Calculated properties

Q: What does ωB97M-V//ωB97X-D3(BJ) give for the gas-phase dissociative electron attachment e⁻ + CrCpF → CrF + Cp⁻ (remark: not checked against measurements)?
A: The thermodynamic threshold (T = 0 K) is 1.43 eV.

Task: estimate the r²SCAN+rVV10//rev-vdW-DF2 result for the reaction NiCp(NO)* → Ni(cyclo[CCHCHCHCH])(NO)* + H* on Ni/Si-terminated NiSi(111) precovered with 5.2 Cl per nm² (surface cell area 1.16 nm²) (remark: the same calculation in rev-vdW-DF2 missed its lab check on clean surfaces' barriers; the layer rearranges into a higher form than its reference, and a lower one may exist; the barrier may be too high, as the path starts above the reactants' lowest state; the search may have missed a lower arrangement of the layer).
Answer: Ea from the adsorbed reactant 2.58 eV

Task: estimate the harmonic transition-state theory on r²SCAN+rVV10//rev-vdW-DF2 result for the reaction Ru(C2H5)Cp(CO)2* → Ru(C2H5)(CO)2* + (Cp)* on Ru(10-15) precovered with 1.8 (Cp) per nm² (surface cell area 1.69 nm²) (remark: the same calculation in rev-vdW-DF2 missed its lab check on clean surfaces' barriers; the barrier may be far too high, as the path may not begin at the reactant's lowest pose; DFT didn't follow the whole path; may be too fast, as any rise to the separated fragments isn't counted).
Answer: 200 °C forward rate constant, log10(k/s⁻¹) -0.2, 300 °C forward rate constant, log10(k/s⁻¹) 1.8, 400 °C forward rate constant, log10(k/s⁻¹) 3.2 and log₁₀ of the reaction probability per gas-surface collision at 300 °C, without blocking by the layer 0.0

Task: estimate the r²SCAN result for a nitrogen dangling bond with three Ga neighbours plus an added F atom, near the interface of an Al2O3 on Al0.25Ga0.75N(0001) stack (depth 1.2 Å in the Al0.25Ga0.75N, N-polar (000-1) face against Al2O3, interface 2) (remark: one site in one model; the site was built around H, so may be tight; a lower structure may be missing; the passivant doesn't stay bonded at the defect; the defect moves or rebonds away from this site; its depth differs with its charge; not checked against measurements).
Answer: binding energy (positive if bound) relative to interstitial F 5.1 Å into the Al0.25Ga0.75N, Fermi level at mid-gap of Al0.25Ga0.75N 2.16 eV and Eb (positive = bound) vs. F_i at 5.1 Å depth in Al0.25Ga0.75N, EF = E_CBM of Al0.25Ga0.75N 2.16 eV

Q: What does LAK on r²SCAN geometries give for an O atom (bonded to 1 In, 1 Ga and 1 Zn; 2.82 Å from the defect) at interstitial H (charge -1; as H on metal; nearest metals In at 1.8 Å, In at 1.9 Å, In at 2.7 Å, In at 3.0 Å and Zn at 3.2 Å) in a-In–Ga–Zn–O with cation ratio In:Ga:Zn = 3:2:1 (remark: such values missed their lab check; a learned potential made the glass; usually not the lowest form at this charge)?
A: The NQCC C_Q for ¹⁷O is 5.01 MHz.

Task: estimate the HSE06 on r²SCAN geometries result for an O atom (bonded to 3 In and 1 Ga at 1.92 to 2.29 Å) in amorphous ternary oxide containing indium and gallium in a mole ratio of 2 to 1 (quenched structure 5, no defects) (remark: such values missed their lab check; a learned potential made the glass).
Answer: NQCC C_Q for ¹⁷O -3.05 MHz

Q: What does HSE06 give for a Re_Al center in sapphire (Al2O3) (spin-polarized, total moment 1 μB at charge state -3 and 0 μB at charge state -4) (remark: one charge is never the lowest (negative U); an unsure charge correction)?
A: The offset ΔQ of the potential energy curve minima for charge states -3 and -4 is 5.14 amu^½ Å and the largest atom displacement on changing charge state, -3/-4 is 0.57 Å.

Q: What does harmonic transition-state theory on rev-vdW-DF2 give for the reaction N2H4* → NH2NH* + H* on Rh(111) precovered with 1.9 (Cp) per nm² (1.57 nm² cell) (remark: this method missed its lab check on clean surfaces' barriers; any barrier to entering the layer is left out)?
A: The log₁₀ of the reaction probability per gas-surface collision at 300 °C, without blocking by the layer is -0.1.

Q: What does RPBE//r²SCAN+rVV10 give for the reaction SiH2Cl2(g) → SiH2Cl* + Cl* (dissociative adsorption; SiH2Cl goes to the Ga atom and Cl to the N atom) at two top atoms that face each other across a trough (bare Ga and bare N) on bare GaN(10-10) (1.32 nm² surface cell) (remark: r2SCAN+rVV10 missed its lab check on barriers; a lower path may exist)?
A: The energy barrier measured from the adsorbed state is 2.71 eV, the transition state energy with respect to the isolated reactants is 2.92 eV, the reverse activation barrier Ea(rev) is 0.87 eV and the overall reaction barrier, maximum energy rise from any state to a subsequent state is 2.92 eV.

Task: estimate the optB86b-vdW on r²SCAN geometries result for a Zn_Pd center in Pd2Si [P-62m, no. 189] (most favorable crystallographically distinct site) (remark: not checked against measurements).
Answer: solution energy of Zn relative to bulk Zn and bulk Pd 0.77 eV

Q: What does r²SCAN give for H_i in a-In-Y-O (In:Y = 5:1) (remark: a learned potential made the glass; probably too shallow; leaves out levels buried in the valence band)?
A: The standard deviation over sites of the occupied Kohn-Sham level of H, charge -1 is 0.14 eV.

Task: estimate the GGA-PBEsol result for the band of the antisymmetric N-C stretch of CH3 bonded to N (3 modes per cell) at the reacting site after the step Zn-O-H* + Hf(NMe2)4 → Zn-O-Hf(NMe2)3* + HNMe2 (earlier: ZnMe2 binds at O-H and loses Me as CH4, then H2O replaces the grafted group's Me with OH, releasing CH4) on SiO2(101) (α-cristobalite, 4.9 single silanols/nm²) (cell area 1.6 nm²) (remark: not checked against measurements; the product may have lower forms; rough, from few k-points).
Answer: total in-plane IR intensity per cell (both components added) 55 km/mol

Task: estimate the PBE0-D3(BJ)//ωB97X-D3(BJ) result for the gas-phase silylation MoF5 + SiHCl3 → Mo(SiCl3)F4 + HF (remark: not checked against measurements).
Answer: enthalpy of reaction at 298 K 67.3 kJ/mol

Q: What does PBEsol ΔSCF on r²SCAN+rVV10 geometries give for a Si atom (in Cl3Si; bonded to 3 Cl, and to O of the surface) of the adsorbed product of the step SiCl4 → SiCl3* + Cl* on bare monoclinic HfO2(-111) (coverage 0.76 per nm²) (remark: its lab check passed, but had no case like this; the product may have lower forms)?
A: The BE(Si 2p3/2) relative to E_vac of the surface prior to adsorption (single-line experimental calibration) is 108.58 eV.

Task: estimate the HSE06 result for near-interface oxygen vacancy in a-La2O3/a-SiO2 (z = 2.4 Å into a-La2O3 (z = 0 at interface 1), bonding neighbors: 3 La) (remark: one site in one model; a lower structure may be missing; this method missed its lab check).
Answer: (+2/+1) charge transition level above the a-La2O3 VBM 3.20 eV, (+2/+1) charge transition level below the CBM of amorphous La2O3 1.52 eV, (+2/+1) charge transition level above the a-SiO2 VBM 5.29 eV and (+2/+1) charge transition level below the CBM of amorphous SiO2 2.18 eV

Task: estimate the r²SCAN on r²SCAN+rVV10 geometries result for a surface O atom (bonded to H and Al, and to Al of the adsorbate; level with the adsorbate-free surface's top heavy atom; one of 3 alike) beside intact adsorbed AlCl3 on AlN(0001) with its top Al layer fully capped by OH and H2O in a 3:1 ratio (areal coverage of 1.00 per square nanometer) (remark: the slab has an unscreened polarization field; the surface is metastable, as it has a lower form; a bond of the surface opens).
Answer: O Bader charge (ground state) -1.51 e, net Bader charge of the core-ionized oxygen atom, core-hole charge included -1.00 e and difference between the highest and lowest initial-state O 1s shifts of like atoms 0.09 eV